Computed values

GGA-PBEsol predicts that Ge substituting for Bi (6-fold site) in LaBi2FeO6 [R3] (1 in 6) has a substitution energy of 0.18 eV.
vdW-DF-cx predicts that a (001)-oriented surface of Bi2GaIn [P-4m2, tetragonal] (9.6 Å thick film) has a calculated band-gap energy of 0.00 eV.
GGA-PBEsol predicts that the (110) surface of YScN2 [P4/mmm] (4.7 Å film) has a surface energy σ of 1.04 J m-2.
GGA-PBE predicts that an Al substitutional on B (AlB) in a sheet of BN (boron nitride) (1 in every 16 substituted) (remark: doubtful) has an EA of 2.04 eV.
GGA-PBEsol gives a (100)-oriented surface of rutile-type silicon(IV) oxide (10.5 Å thick film) an avg. NN distance rNN of 1.741 angstrom, a separation of the film's two opposite outermost atomic planes of 10.19 angstrom and a minimum interatomic distance of 1.692 angstrom.
DFT-LDA predicts that a P substitutional on O (PO) in rutile germanium(IV) oxide [P42/mnm, tetragonal] (dopant: P, 6.25%) has a net spin magnetic moment per cell of 0.981 Bohr magnetons and a maximum local spin moment of 0.349 Bohr magnetons.
r2SCAN meta-GGA predicts that AlCdGaSe4 [I-4, tetragonal] has an electron effective mass m* of 0.19 mₑ.
SevenNet-0 (machine-learned potential) gives AlN [F-43m] an enthalpy of formation of -1.44 eV/atom. In the lab, AlN (P63mc) shows a formation enthalpy of -76.1 kcal/mol (298 K, dissociation pressure).
PET-OMat-S (machine-learned potential) gives a Fe substitutional on vanadium (Fe_V) in N3Ti2V [I4/mmm, tetragonal] (1 in every 5 substituted) a substitution energy of 2.01 eV.
MACE-MPA-0 (machine-learned potential) gives AgInNi [P3m1, trigonal] a C44 of 24.53 GPa, a Poisson's ratio (Voigt–Reuss–Hill average) of 0.391, a longitudinal wave velocity of the polycrystalline aggregate of 3.770 km s⁻¹, a shear sound speed (polycrystalline) of 1.593 km s⁻¹ and a Debye characteristic temperature from elastic data of 210.4 K.
GGA-PBEsol predicts that a (100)-oriented surface of Al4GaP5 [I-4, tetragonal] (17.4 Å thick film) has an ionization potential (IP) of 5.54 eV.
r2SCAN meta-GGA gives a (010)-oriented surface of β-pentalithium aluminate (9.6 Å thick film) an ionization potential (IP) of 5.05 eV.
GGA-PBE predicts that a (010)-oriented surface of InN2Sc [C2/m, monoclinic] (8.1 Å thick film) (remark: doubtful: it includes the strain energy of another functional's geometry) has a surface energy σ of 2.02 J m-2.
PBE+D3(BJ) predicts that AsBi2SbSeTe5 [Pm, monoclinic] has an a-axis length of 7.329 angstrom, a cell parameter along the b axis of 4.230 angstrom, a lattice parameter c of 10.15 angstrom, a mass per unit volume of 7.240 g cm⁻³, an avg. NN distance rNN of 2.955 angstrom and a conventional unit cell angle β of 104.0 °.
rev-vdW-DF2 predicts that SSe2TeW2 [P3m1, trigonal] has an a-axis length of 3.324 angstrom and a lattice parameter c of 26.37 angstrom.
GGA-PBEsol predicts that the (100) surface of SiC [Ama2] (8.6 Å film) has a surface energy σ of 0.51 J m-2. Experimentally, SiC (hexagonal, P63mc) has a mean surface energy of 3 J/m².
GGA-PBEsol gives the (110) surface of GeSiO4 [C2221] (10.0 Å film) an EA of 4.32 eV.
PET-OMAD-S (machine-learned potential) gives a (11-20)-oriented surface of BrCl3Mg2 [P-6m2, hexagonal] (6.5 Å thick film) a surface energy σ of 0.08 J m-2.
PBE+D3(BJ) gives Mg2SSe5Zn4 [P3m1, trigonal] (remark: doubtful: it includes the strain energy of another functional's geometry) an enthalpy of formation of -0.84 eV/atom.
GGA-PBEsol gives a N substitutional on O (NO) in cubic antiperovskite Ca3OPb (1 in every 7 substituted) a substitution energy of 3.56 eV.
GGA-PBE gives a (110)-oriented surface of FeV [Pm-3m, cubic] (10.2 Å thick film) (remark: doubtful) a surface energy σ of 2.40 J m-2.
GGA-PBE gives a (10-10)-oriented surface of wurtzite zinc telluride (11.3 Å thick film) an ionization potential (IP) of 5.21 eV. When ZnTe (F-43m) is measured, the ionisation energy is 5.79 eV.
PBE0 gives a Sb substitutional on Cd (SbCd) (4-fold site) in AsBrCd2 [P3m1, trigonal] (1 in every 18 substituted) a maximum local spin moment of 0.621 Bohr magnetons.
GGA-PBE predicts that a Mo substitutional (MoFe) in alpha-elemental iron (1 in every 32 substituted) (remark: doubtful) has a DOS within ~0.4 eV of EF of 0.831 states/eV per atom, a degree of spin polarisation around EF of 18.96 %, a net spin magnetic moment per cell of 69.11 Bohr magnetons and a maximum local spin moment of 2.502 Bohr magnetons.